{"formula": "bixbyite In2O3", "case": "N-Zn pair (N_O–Zn_In), charge -1, spin 1/2, on the In site with 6 O at a mean 2.19 Å, about C1 symmetry, nucleus: In with 1 N at 2.16 Å and 5 O at 2.18 to 2.24 Å, 2.16 Å from the atom with the most spin", "xc": "HSE06 hybrid DFT", "remark": "the isotropic part lacks core polarization", "¹¹⁵In HFC tensor principal value closest to zero [MHz]": -191, "intermediate-magnitude principal value of the ¹¹⁵In hyperfine tensor [MHz]": -196, "¹¹⁵In HFC tensor principal value of greatest magnitude [MHz]": -204}